First-principles data

1. LaYTa2O8 (space group C2, #5): r²SCAN formation energy from the elements -3.57 eV atom⁻¹
2. Ca5RhPd4 (space group P4/mmm, #123): r2SCAN+SOC (remark: doubtful: it includes the strain energy of another functional's geometry) formation energy from the elements -0.58 eV atom⁻¹
3. TaVPt2 (space group C2/m, #12): GGA-PBEsol formation energy from the elements -0.62 eV atom⁻¹
4. La2AuAl6Ge4 (space group R-3m, #166): PET-OMAD-S (machine-learned potential) formation energy from the elements -0.48 eV atom⁻¹
5. La4BiSb2Te (space group P-1, #2): r²SCAN formation energy from the elements -1.60 eV atom⁻¹
6. TlHgInBr6 (space group P312): SevenNet-l3i5 (machine-learned potential) formation energy from the elements -0.81 eV atom⁻¹
7. La3Pt3InGaSn (space group Pm, #6): r2SCAN+SOC formation energy from the elements -1.11 eV atom⁻¹
8. Y2Pt6P (space group C2/m, #12): GGA-PBEsol formation energy from the elements -0.99 eV atom⁻¹
9. Hf2IrPd (space group Cmcm, #63): optB88-vdW (remark: doubtful: it includes the strain energy of another functional's geometry) formation energy from the elements -0.93 eV atom⁻¹
10. Cs2Ti2TeSe3 (space group P1): GGA-PBEsol formation energy from the elements -1.12 eV atom⁻¹
11. TiTa2Ge3Si3 (space group C2, #5): optB88-vdW (remark: doubtful: it includes the strain energy of another functional's geometry) formation energy from the elements -0.26 eV atom⁻¹
12. HfTiGe4 (space group C2/m): HSE (remark: doubtful: it includes the strain energy of another functional's geometry) formation energy from the elements -0.25 eV atom⁻¹
13. Ti12CuNi3 (space group I4/mmm, #139): HSE (remark: doubtful: it includes the strain energy of another functional's geometry) formation energy from the elements -0.10 eV atom⁻¹
14. LaGaAl3 (space group I4mm, #107): r²SCAN formation energy from the elements -0.47 eV atom⁻¹
15. HfAuAg (space group P4/mmm, #123): r²SCAN formation energy from the elements -0.31 eV atom⁻¹
16. BaO3 (space group Aea2, #41): GGA-PBEsol formation energy from the elements -1.44 eV atom⁻¹
17. PdPt3Se8 (space group R-3): GGA-PBEsol formation energy from the elements -0.26 eV atom⁻¹
18. Ta2PdS6 (space group C2/m): rVV10 formation energy from the elements -0.95 eV atom⁻¹
19. Ir3Rh5Sn4 (space group Pm, #6): vdW-DF3-opt2 (remark: doubtful: it includes the strain energy of another functional's geometry) formation energy from the elements -0.20 eV atom⁻¹
20. RhAs (space group Pnma, #62): r²SCAN formation energy from the elements -0.53 eV atom⁻¹
21. KNa2VO4 (space group I-42m): vdW-DF-cx (remark: doubtful: it includes the strain energy of another functional's geometry) formation energy from the elements -2.35 eV atom⁻¹
22. TlAsSe3 (space group P21): HSE (remark: doubtful: it includes the strain energy of another functional's geometry) formation energy from the elements -0.18 eV atom⁻¹
23. Ti4Cu3 (space group P6/mmm, #191): GGA-PBEsol formation energy from the elements -0.09 eV atom⁻¹
24. Cs3AuGe4 (space group Pmmn): r2SCAN+D3(BJ)-ATM formation energy from the elements -0.34 eV atom⁻¹
25. BaMgBiH (space group P4/nmm, #129): PET-OMAD-S (machine-learned potential) formation energy from the elements -0.66 eV atom⁻¹
26. NbCu2 (space group P6/mmm, #191): HSE (remark: doubtful: it includes the strain energy of another functional's geometry) formation energy from the elements 0.04 eV atom⁻¹
27. Ta2MoS5Se (space group Cm, #8), freestanding sheet, 1 ML: rVV10 formation energy from the elements -0.92 eV atom⁻¹
28. PbFCl-type TbOCl: GGA-PBEsol formation energy from the elements -3.10 eV atom⁻¹ [experiment: formation enthalpy = -985 kJ/mol, or -3.4 eV/atom (298 K)]
29. BaNi2Ge (space group P63/mmc): PET-OMat-S (machine-learned potential) formation energy from the elements -0.35 eV atom⁻¹
30. Ba3Sr3SnGeO2 (space group R-3m, #166): r²SCAN formation energy from the elements -1.59 eV atom⁻¹
31. LiAgAlGaS4 (space group I-4, #82): GGA-PBEsol formation energy from the elements -0.91 eV atom⁻¹
32. Al5GaS6 (space group Cm): PET-OMAD-S+D3(BJ) (machine-learned potential) formation energy from the elements -0.86 eV atom⁻¹